Formula	Symmetry	Theory	Formation energy [eV atom⁻¹]
CsRb2CrCl6	P21/c	r2SCAN+U+rVV10	-1.93
RbCuAl(PO4)2	P21/c	r²SCAN	-2.42
Pd9Cu2Sb	P4/mmm	r²SCAN	-0.16
Na2HP3O9	P-1	r²SCAN	-2.25